Computed values

SiO2 on Si(001) under 1.5% biaxial tension, interstitial H (charge +1; 0.4 Å into the amorphous SiO2 from the interface; nearest its centre are H at 0.0 Å, Si at 1.5 Å and O at 2.4 Å) in a stack; PBEsol on HSE06 geometries (remark: atoms' shifts narrowly missed their lab check; one small model of the interface; includes a wider rearrangement of the stack); initial-state Si 2p binding-energy shift caused by the defect (one atom 3.0 Å from the defect's centre): 1.43 eV; initial-state Si 2p binding-energy shift caused by the defect (one atom 3.1 Å from the defect's centre): 0.89 eV; initial-state O 1s binding-energy shift caused by the defect (one atom 3.1 Å from the defect's centre): 0.31 eV; initial-state Si 2p binding-energy shift caused by the defect (mean over 2 atoms 3.2 Å from the defect's centre): 0.36 eV; initial-state Si 2p binding-energy shift caused by the defect (one atom 3.3 Å from the defect's centre): 0.37 eV; initial-state O 1s binding-energy shift caused by the defect (one atom 3.5 Å from the defect's centre): 0.28 eV